Computed values

compound	space group	system	theory	remark	effective mass of electrons [m_0]
CaAg2S2	P-3m1	P = 5 GPa	LDA	-	0.15
BiSbOS2	P4/nmm	-	r²SCAN+D3(BJ)	-	0.11
Fr3KBr4	Cmmm	+3% uniaxial strain along [010], other dimensions held	rSCAN	-	0.36
C4Br4S3	P-1	lattice parameters set to C4Cl4S3 values	HISS+SOC	-	1.46
C2H6Cl5TaTe	Cmc2_1	-	LDA	doubtful	4.58
La3Ga5SnO14	P321	ε_biax = -2% in the (0001) plane	r2SCAN	-	0.42
C5H4F2OS2	C2/c	ε_biax = +1% in the (100) plane	r²SCAN+rVV10	-	2.77
In2PbMo2O8	R-3m	-	PBEsol	doubtful	1.91
W3Se2Te4	P3m1	-	PBEsol	-	0.43
NaSrHgBi	F-43m	ε_biax = -4.5% in the (001) plane	HSE03	-	0.24
BaLa2O4	Cmcm	-0.75% axial strain in the [100] direction	PBEsol	-	0.74
Sr3ZrTi2O9	P-3m1	lattice parameters set to Ba3ZrTi2O9 values	AM05	-	0.59
Li2BeSiTe4	P1	-	r2SCAN	-	0.72
LaSH	P-6m2	P = 12 GPa	WC	-	0.35
C2H3N (methyl cyanide)	P2_1/c	P = 6 GPa	HSE06+D3(BJ)	-	1.27
cubic double perovskite strontium aluminum niobate	-	ε_biax = +0.75% in the (111) plane	BEEF-vdW	doubtful: the result may have an error that comes from the set-up or the analysis	0.99
Rb3TlNa2Li2Te4	Fmm2	-	PBEsol	doubtful	0.47
S (sulphur)	P2_1/c	P = 8 GPa	AK13	-	1.20
Sr2NaAuO4	P4/mmm	-	LDA	-	0.67
MgCl2 (magnesium dichloride)	-	nanosheet, both in-plane lattice constants changed by +0.5%	PBEsol	-	0.39
Li4B4TeSSe6	P1	-	r2SCAN	-	0.43
C18H14N2S4	P21/c	-0.5% biaxial strain in the (100) plane	r²SCAN+D4	doubtful: the result may have an error that comes from the set-up or the analysis	2.37
BeCd4S5	I-4	ε_biax = +0.75% in the (001) plane	r2SCAN	-	0.19
Ca3SiO5	I4/mcm	-	LDA	-	1.21